DFT results

When an In atom (neighbours O at 2.12, 2.25, 2.26 and 2.38 Å; nearest metal Zn at 2.96 Å; 2.42 Å from the defect) with the most spin in its sphere at an O vacancy holding one H (charge 0; as H on metal; the missing O was bonded to 2 In and 2 Zn; nearest metals In at 2.1 Å, Zn at 2.4 Å, In at 2.4 Å, Zn at 2.6 Å and Ga at 4.1 Å) in a-InGaZnO$_4$ (low density, 5.24 g/cc) is calculated with LAK on r2SCAN geometries (remark: not checked against measurements; a learned potential made the glass; the isotropic part lacks core polarization; this form is never the stable one in HSE06), the isotropic ¹¹⁵In hyperfine coupling is 5376 MHz, the principal ¹¹⁵In hyperfine value (smallest in size) is 5291 MHz, the principal ¹¹⁵In hyperfine value (middle in size) is 5300 MHz and the principal ¹¹⁵In hyperfine value (largest in size) is 5535 MHz.